compound  symmetry  method  theoretical band gap [eV]
Co3TeO5  P-1, No. 2  r²SCAN+U+rVV10  2.35